{"compound": "carbon adatom on the (10-15) surface of ruthenium", "method": "rev-vdW-DF2", "minimum adsorbate–surface C–Ru distance [angstrom]": 1.99}